Calculated properties

* SrNi2Cu3 [P6/mmm], on the lattice of SrNi2Zn3: DFT-PBEsol magnetic moment 0.00 μ_B/atom
* Sn2AuRh [#164]: HSE12 D(E) averaged from about 0.2 eV below to about 0.2 eV above EF 0.324 states/eV per atom
* Al5Cu [#47], constrained to the AgAl5 lattice: DFT-PBEsol λe-ph 0.584, mean free path of electrons at 300 K 11.00 nm
* ZnAuZrMg [#216]: MS-PBEl theoretical energy gap 0.00 eV
* Al2In3As4Sb [#160]: hybrid DFT (HSE06) (remark: without LO-TO splitting) highest-frequency Γ mode without LO–TO splitting 365 1/cm
* TaAl5 [Amm2]: DFT-PBEsol D(E) averaged from about 0.2 eV below to about 0.2 eV above EF 0.366 states/eV per atom, unscreened plasma energy averaged over polarisation directions 5.388 eV, direction-averaged ρλ 12.74 10⁻¹⁶ Ω m²
* InSiS3 [P-31m], -1% biaxial strain in the (0001) plane: r2SCAN+D3(BJ) strain energy per atom 2.294 meV atom⁻¹, mean in-plane stress (negative in compression) -1.714 GPa
* LaCaNS [#160]: DFT (LDA) theoretical smallest valence-to-conduction band gap at the same k-point 1.734 eV